Calculated properties

Crystal & Symmetry & Case & Functional & Remark & Result \\
\hline
CoNi3Zn & P21/m & - & r2SCAN+SOC & - & orbital moments (spins along [1 0 0.44], Co) 0.083 μB \\
LaVO$_4$ & P2$_1$/c & Cr$_{V}$, in the growth regime where the defect forms most readily & r2SCAN with HSE06 band edges & - & formation energy with Fermi level at valence band top (charge +1) -2.87 eV; formation energy with Fermi level at valence band top (charge 0) 0.03 eV; formation energy with Fermi level at valence band top (charge -1) 3.48 eV \\
beta-WO$_3$ & Pbcn & Nd$_{W}$, in the growth regime where the defect forms most readily & r2SCAN with HSE06 band edges & further charges may be stable & formation energy with Fermi level at valence band top (charge -1) 7.51 eV; formation energy with Fermi level at valence band top (charge -2) 9.22 eV; formation energy with Fermi level at valence band top (charge -3) 10.46 eV \\
Ba5ReN5 & C2/m & - & r2SCAN+rVV10 & - & net moment 0.0 μB per atom \\
La2O2Te & I4/mmm & on the r2SCAN structure & G0W0 from r2SCAN & - & calculated least direct gap 3.54 eV \\
Mn$_3$Pd$_3$Au$_2$ & Pmmm & - & r2SCAN meta-GGA & - & field gradient Vzz (Au) 8.52 ×10²¹ V/m²; field gradient's asymmetry (Au) 0.69; quadrupole coupling size (Au) 113 MHz; highest NQR line (Au) 60.7 MHz \\
WNi$_6$Au & P4/mmm & 197Au Mössbauer parameters & r2SCAN meta-GGA & - & quadrupole splitting (Au) 0.20 mm/s; field gradient Vzz (Au) 1.90 ×10²¹ V/m²; field gradient's asymmetry (Au) 0.00 \\
NbVC$_2$ & R-3m & - & r2SCAN meta-GGA & - & lowest plasmon 23.93 eV \\
Sc$_4$FeRh$_3$ & I4/mmm & - & r2SCAN meta-GGA & - & states at the Fermi level per eV per atom of its element (Sc 3d) 0.22; states at the Fermi level per eV per atom of its element (Fe 3d) 0.21; states at the Fermi level per eV per atom of its element (Rh 4d) 0.21 \\
Y$_2$MnCo & Amm2 & - & r2SCAN+SOC & - & orbital moments (spins along a, Mn) 0.006 μB; orbital moments (spins along b, Mn) 0.014 μB \\
AuNi$_2$FeN & P4/mmm, #123 & - & r2SCAN meta-GGA & - & field gradient Vzz (Au) -1.73 ×10²¹ V/m²; field gradient's asymmetry (Au) 0.00; quadrupole coupling size (Au) 22.9 MHz; highest NQR line (Au) 11.5 MHz \\
Na$_2$Zn$_2$O$_3$ & P4$_3$2$_1$2 & V$_{Zn}^{×}$, at the Zn-rich extreme & r2SCAN meta-GGA & ends as another defect, in which one Na atom has moved into the empty site & defect formation energy 5.0 eV \\
SrCuSi & P63/mmc & - & r2SCAN meta-GGA & - & daylight through a 10 nm film 38 % \\
Ca$_4$RhSn & C2/c & - & r2SCAN meta-GGA & - & nearest neighbours (Ca–Rh) 2.93 Å; nearest neighbours (Ca–Sn) 3.24 Å \\
CaGdCuSe2S & Cmcm & - & r2SCAN+SOC & - & orbital moments (spins along a, Gd) 0.022 μB; orbital moments (spins along b, Gd) 0.022 μB \\
AcGeIrO$_6$ & P-31c & - & r2SCAN meta-GGA & - & field gradient Vzz (Ir) -34.2 ×10²¹ V/m²; field gradient's asymmetry (Ir) 0.00; quadrupole coupling size (Ir) 674 MHz; highest NQR line (Ir) 337 MHz \\